Simulation summary

## ZrCoH3 (space group Cmcm, orthorhombic)
revPBE results
net magnetic moment μ: 0.1 μB/atom